{"formula": "BiTl5Se4", "sg": "C2/m", "case": "(010)-oriented surface, d_slab = 6.4 Å", "xc": "HSE06 hybrid DFT", "IP [eV]": 4.33}
{"formula": "YCuSi", "sg": "P63/mmc", "case": "(11-20) surface, 10.2 Å film", "xc": "DFT (PBEsol)", "surface energy per unit area [J m⁻²]": 1.82}
{"formula": "BiGaSr", "sg": "Pnma", "case": "(100)-oriented surface, d_slab = 12.5 Å", "xc": "MACE-MPA-0 (machine-learned potential)", "surface energy per unit area [J m⁻²]": 0.60}
{"formula": "Ti2Ru3IrAl2", "sg": "P4/mmm", "case": "neutral Ti vacancy, 32-atom cell, from the pure elements", "xc": "PET-OMat-S (machine-learned potential)", "E_form [eV]": 4.67}
{"formula": "ordered Ge0.75Si0.25", "sg": "Pmm2", "case": "(010)-oriented surface, 13.0 Å layer with hydrogen surface passivation", "xc": "DFT (PBEsol)", "IP [eV]": 4.22}
{"formula": "Mg5SrSe5S", "sg": "Cm", "xc": "PET-OMAD-S (machine-learned potential)", "Voigt–Reuss–Hill shear modulus [GPa]": 37.79, "isotropic Young's modulus in the Voigt–Reuss–Hill (VRH) scheme [GPa]": 93.96, "highest zone-center phonon frequency of the computed cell [cm-1]": 310.4, "E_mix (ref. SrMg5Se6 and SrMg5S6, both C2/m) [meV/atom]": 5.530, "ν_VRH": 0.243, "longitudinal wave velocity of the polycrystalline aggregate [km s⁻¹]": 5.186}
{"formula": "SnPd5Si", "sg": "P4/mmm", "case": "neutral missing Pd atom (12-fold site), vs. pure elements, 28 atoms/cell", "xc": "PET-OMat-S (machine-learned potential)", "E_form [eV]": 1.03}
{"formula": "Al2IrLa", "sg": "R3m", "case": "Ni dopant on an Ir site, site fraction 1/16", "xc": "HSEsol", "D(E) averaged from about 0.4 eV below to about 0.4 eV above EF [states/eV per atom]": 0.548}